Computed values

Compound & Symmetry & Theory & Elastic shear modulus [GPa] & Young's modulus [GPa] \\
\hline
SrHoNiH5 & P2_1/c, No. 14 & r²SCAN & 21 & 56 \\
TiNbO3N & P21 & r²SCAN & 108 & 278 \\